Formula & Method & Remark & Result \\
\hline
NbFeSb(110) (F$\bar{4}$3m) with a Pd$_{3}$Te$_{2}$(010) (Cmcm) overlayer & r2SCAN+rVV10 & this method failed a lab check: work of separation & work of separation 2.37 J/m² \\
Au$_{3}$Mn deposited on a-HfO$_{2}$ & r2SCAN with HSE06 band edges & a learned potential made the glass; doubtful & hole barrier 3.24 eV \\